{"compound": "hydrogenated amorphous Si network (H12Si108) in which 10% of the atoms are H", "system": "reaction Si-H + H2S → Si-SH + H2 of one molecule with one Si-H bond, reacting bond 1.5 Å long, chosen for a low transition-state energy, attacked atom Si bonded to 1 H and 3 Si, leaving atom H bonded to 1 Si", "method": "PBE0-D3(BJ) on r2SCAN+rVV10 geometries", "remark": "the same calculation in r2SCAN+rVV10 missed its lab check on reaction energies; a learned potential made the glass; some cells of the glass have a lower form", "energy of reaction (referenced to the free gas and pristine glass, with the byproduct desorbed to the gas phase, negative when favorable) [eV]": -0.36}
{"compound": "the reaction CH3CH2OH* → CH3CHOH* + H* on Rh(111) precovered with 3.0 CH2CHCH2 per nm²", "system": "1.01 nm² cell", "method": "optB88-vdW//rev-vdW-DF2", "remark": "not checked against measurements", "ΔrE for separately adsorbed species [eV]": 0.27}
{"compound": "A-La2O3", "system": "Mn_La center, charge +2, spin 1, about C3v symmetry, nucleus: O with 1 Mn at 1.73 Å and 3 La at 2.46 Å, 1.73 Å from the atom with the most spin", "method": "r2SCAN on HSE06 geometries", "remark": "in a test radical the isotropic part was over 25% off the all-electron value", "a_iso(¹⁷O) [MHz]": -5.92, "uniaxial hyperfine constant b of the oxygen-17 nucleus (A∥ = a + 2b) [MHz]": 6.16}
{"compound": "Si", "system": "Au_Si-Ga_Si, charge +1, spin 1/2, about Cs symmetry, nucleus: Si with 4 Si at 2.35 to 2.36 Å, 3.75 Å from the atom with the most spin, mean of 2 alike", "method": "r2SCAN on HSE06 geometries", "atomic spin population (Voronoi partitioning) [electrons]": 0.030}
{"compound": "monoclinic ZrO2", "space_group": "No. 14", "system": "F_O-Si_Zr, charge 0, spin 1/2, on the O site with 4 Zr at a mean 2.21 Å, about C1 symmetry, nucleus: O with 3 Zr at 2.08 to 2.18 Å, 2.67 Å from the atom with the most spin", "method": "DFT-HSE06", "remark": "this charge is never the stable one", "p-orbital spin population in the atom's PAW sphere [electrons]": 0.016}
{"compound": "amorphous In-Ga oxide (In:Ga = 3:1)", "system": "In atom (bonded to 6 O; 3.92 Å from the defect) at interstitial H (charge -1; as a hydroxyl; nearest metals Ga at 2.3 Å, Ga at 2.4 Å, In at 2.8 Å, In at 3.0 Å and In at 3.1 Å)", "method": "DFT-r2SCAN", "remark": "such values missed their lab check, which had only other elements; a learned potential made the glass; it may ionize in a larger cell; metals trap two of the electrons, and in HSE06 such forms are almost never as stable as charge +1", "C_Q (e²qQ/h) of ¹¹⁵In [MHz]": -228, "asymmetry parameter η of the electric field gradient tensor": 0.30}
{"compound": "pristine W(110)", "system": "one impact of a neutral 50 eV Ar atom, incidence angle 30° from the surface normal, impact parameters 1.73 and 0.96 Å to two top-layer W atoms, slab at 0 K, at peak force on the projectile", "method": "r2SCAN+rVV10 on r2SCAN geometries", "remark": "not checked against measurements; one trajectory, not a mean", "PE vs. resting slab + distant projectile [eV]": 33.08}
{"compound": "bare β-Si3N4 (0001) surface", "system": "O atom (in C3H7O; bonded to C, and to Si of the surface) of reacted AlMe2(OiPr) (split into Al (on N), 2 × CH3 (on Si) and C3H7O (on Si)), at a coverage of 0.67/nm²", "method": "r2SCAN ΔSCF on r2SCAN+rVV10 geometries", "remark": "its lab check passed, but had no case like this; the surface is metastable, as it has a lower form; other products may be lower", "O 1s core ionization energy (relative to the vacuum level of the surface with no adsorbate, calibrated using one experimental peak) [eV]": 537.44}
{"compound": "fluorinated (-111) face of monoclinic-phase HfO2 carrying 18.3 fluorine atoms per square nanometer", "system": "C atom (bonded to 2 H, C and Zn; C-C 1.53 Å, C-Zn 1.96 Å) of intact adsorbed ZnEt2, at a coverage of 0.76/nm²", "method": "r2SCAN on r2SCAN+rVV10 geometries", "remark": "the surface is metastable, as it has a lower form; a bond of the surface opens", "ground-state q_Bader(C) [e]": -0.26, "Bader charge of C with the core hole (hole charge included) [e]": -1.12, "ΔN_Bader of the adsorbate (core-hole state minus ground state, overestimates charge transfer)": 0.13}
{"compound": "shorted capacitor of polar (Pca21) ZrO2 (001) on Ti-ended TiN(111) and under Mo(110)", "system": "8 cation planes thick, rock-salt TiN and bcc Mo strained to fit the film, abrupt single-domain model, polarization counted from cubic fluorite", "method": "TASK on r2SCAN+rVV10 geometries", "remark": "not checked against measurements; a band edge is near the Fermi level in r2SCAN+rVV10, so carriers may spill into the film; electrons in the film probably pin an interface's barrier", "Δ[(φn,top + φn,bottom)/2] between polarization states (up − down) [eV]": 0.52}
{"compound": "surface reaction RuCl4* → RuCl3* + Cl* on aluminum-terminated RuAl(100) precovered with 4.7 C2H5/nm²", "system": "simulation cell of 1.07 nm² in the surface plane", "method": "rev-vdW-DF2", "remark": "this method missed its lab check on clean surfaces' barriers; the layer rearranges into a higher form than its reference, and a lower one may exist; the barrier may be too high, as the path starts above the reactants' lowest state", "forward activation barrier from the adsorbed reactant [eV]": 0.55}
{"compound": "solid Hg(S2CNMe2)2", "system": "C2/c molecular crystal with 2 formula units in the primitive unit cell", "method": "PBE0-D4//rev-vdW-DF2", "remark": "the same calculation in rev-vdW-DF2 missed its lab check on differences between like compounds; the molecule's bonding changes as it leaves the crystal", "ΔE_sub (static, no vibrations) [kJ mol⁻¹]": 156.8, "Δ_subH at 298 K [kJ mol⁻¹]": 152.7, "static sublimation energy (D4 dispersion term only) [kJ mol⁻¹]": 144.4}
{"compound": "CuAl2", "space_group": "No. 140", "system": "random substitution of aluminum by antimony, c = 2.9/100 per lattice site, or 4% relative to Al sites only, static ions, directional average", "method": "PBEsol + Kubo-Greenwood", "residual (zero-temperature) resistivity [μΩ-cm]": 5.5, "specific residual resistivity of the defects ρ0/c [μΩ cm per % of sites]": 1.9}
{"compound": "the gas-phase dissociative ionization e⁻ + IrCp(NCMe) → IrCp + MeCN⁺ + 2 e⁻", "system": "NCMe: acetonitrile", "method": "r2SCAN-D4//ωB97X-D3(BJ)", "remark": "not checked against measurements", "thermochemical onset at 0 K [eV]": 14.87}
{"compound": "clean AlN(10-10) surface", "system": "N atom (in C10H24N3W; bonded to C and W) of reacted W(NtBu)2(NMe2)2 (split into C10H24N3W (on Al and N) and C2H6N (on Al)), at a coverage of 0.59/nm²", "method": "r2SCAN ΔSCF on r2SCAN+rVV10 geometries", "remark": "not checked against measurements; other products may be lower", "core-level N 1s binding-energy shift (relative to N bonded to C and W in gaseous W(NtBu)2(NMe2)2) [eV]": 0.95, "initial-state part of the N 1s shift (relative to N bonded to C and W in gaseous W(NtBu)2(NMe2)2) [eV]": 2.04, "final-state (screening) part of the N 1s shift (relative to N bonded to C and W in gaseous W(NtBu)2(NMe2)2) [eV]": -1.09}
{"compound": "a shorted capacitor of wurtzite Al0.67Sc0.33N (0001) between Mo(110) electrodes", "system": "8 cation planes thick, ordered alloy with zigzag chains of the rarer cation, bcc Mo strained to fit the film, abrupt single-domain model, with Ta in place of the metal of the electrode's first plane at its top interface, polarized toward the top interface", "method": "PBEsol on r2SCAN+rVV10 geometries", "remark": "not checked against measurements", "shift in the top-interface electron SBH from the unmodified interface's [eV]": 0.02}
{"compound": "clean aluminum (111) surface", "system": "ordered monolayer of C6H6O (R-OH → RO* + ½ H2, R = phenyl), molecular coverage 3.63 nm⁻², 1 per periodic cell", "method": "optB88-vdW on rev-vdW-DF2 geometries", "remark": "not checked against measurements; noisy by about 0.05 eV", "bare-substrate work function [eV]": 4.23}
{"compound": "MgAl2O4", "space_group": "Fd-3m", "system": "spinel structure, in tension along [100], other stresses relaxed", "method": "DFT-r2SCAN", "remark": "past the first instability in r2SCAN", "relative change in volume ΔV/V0 under 17.5% tensile strain [%]": 7.3, "relative change in volume ΔV/V0 under 20% tensile strain [%]": 8.9, "relative change in volume ΔV/V0 under 22.5% tensile strain [%]": 10.5, "relative change in volume ΔV/V0 under 25% tensile strain [%]": 12.4, "relative change in volume ΔV/V0 under 27.5% tensile strain [%]": 14.2}
{"compound": "Ga-Zn-O in the amorphous phase (Ga:Zn at. ratio 5:1)", "system": "Ga atom (bonded to 4 O at 1.83 to 1.86 Å), pristine, quenched model 3", "method": "r2SCAN with semicore states", "remark": "such values missed their lab check; a learned potential made the glass", "⁷¹Ga C_Q [MHz]": 4.1}
{"compound": "amorphous In-Ga-Zn-O (In:Ga:Zn = 2:1:1)", "system": "O atom (bonded to 2 Ga and 1 Zn; to 2 Ga and 2 Zn without the defect; 2.37 Å from the defect) at an O vacancy holding one H (charge +1; as H on metal; the missing O was bonded to 1 In, 2 Ga and 1 Zn; nearest metals Ga at 1.8 Å, Zn at 1.8 Å, In at 2.2 Å, Ga at 2.9 Å and In at 3.7 Å)", "method": "HSE06 on r2SCAN geometries", "remark": "such values missed their lab check; a learned potential made the glass", "¹⁷O quadrupolar coupling constant C_Q [MHz]": 5.23}
{"compound": "oxygen interstitial in melt-quenched amorphous InGaZnO4 (270 K/ps)", "system": "at a site where it rests at charge 0 as a peroxide ion, with O bonded to Ga at 1.84 Å, Zn at 2.01 Å, and O bonded to In at 2.13 Å", "method": "DFT-HSE06", "remark": "a learned potential made the glass; not checked against measurements, and a related check on crystals missed; a single hole may be bound too weakly; one site in one model; a lower form of another sort isn't counted", "effective correlation energy U_eff [eV]": -0.84}
{"compound": "amorphous In-Ga-Zn oxide (In:Ga:Zn = 2:1:2)", "system": "O atom (bonded to 3 In; 3.30 Å from the defect) at interstitial H (charge -1; as H on metal; nearest metals Ga at 1.6 Å, Ga at 1.9 Å, Zn at 3.1 Å, In at 3.1 Å and Ga at 3.4 Å)", "method": "HSE06 on r2SCAN geometries", "remark": "such values missed their lab check; a learned potential made the glass; usually not the lowest form at this charge; includes a lasting rearrangement of the glass", "¹⁷O quadrupolar coupling constant C_Q [MHz]": 4.14}
{"compound": "gaseous La(OMe)3", "system": "name: trimethoxolanthanum", "method": "binary-encounter-Bethe (BEB) theory on G0W0 levels//ωB97X-D3(BJ)", "remark": "not checked against measurements", "total electron-impact ionization cross section at the peak [Å²]": 21.5, "energy of the electron-impact ionisation cross-section maximum [eV]": 78}
{"compound": "gaseous RuCl4", "system": "name: ruthenium tetrachloride", "method": "binary-encounter-Bethe (BEB) theory on G0W0 levels//ωB97X-D3(BJ)", "remark": "not checked against measurements; a ground state's spin is unsure", "Maxwellian electron-impact ionization rate coefficient at Te = 2 eV [m³/s]": 3.9e-16, "Maxwellian electron-impact ionization rate coefficient at Te = 3 eV [m³/s]": 3.5e-15, "Maxwellian electron-impact ionization rate coefficient at Te = 5 eV [m³/s]": 2.5e-14, "Maxwellian electron-impact ionization rate coefficient at Te = 10 eV [m³/s]": 1.3e-13}